Q: What does PBEsol give for galena (PbS) (+1.5% uniaxial strain along [001])?
A: The lowest zone-centre optic mode frequency (negative when imaginary) is 38.08 cm-1.

Task: estimate the SevenNet-l3i5 (machine-learned potential) result for FeNiPt (space group P3m1, trigonal) (+3% biaxial strain in the (0001) plane, other dimensions held).
Answer: energy relative to the unstrained structure 17.78 meV per atom and avg. in-plane stress (+ = tension) 5.782 GPa